Computed values

- InAlTe₃ (Cm): optB88-vdW density of states within about 0.2 eV of the Fermi level 0.289 states/eV per atom